Crystal  Space group  Functional  Volume [Å³/atom]
W3ScB4  Amm2  r²SCAN  10.7
K2Ba6Ge4Te5  C2  r2SCAN+rVV10  38.1